Simulation summary

formula; case; theory; remark; Bader charge on the attacked Y atom [e]; Bader effective charge of the departing O atom [e]
vitreous Y₂Si₂O₇; reaction Y-O + NH3 → Y-NH2 + H-O of one molecule with one Y-O bond, at one 2.3 Å bond picked as typical, with the attacked Y bonded to 7 O, and the leaving O to 4 Y at angles of 98°, 105° and 125° to the bond, before the molecule comes; r2SCAN+rVV10; a learned potential made the glass; 2.22; -1.41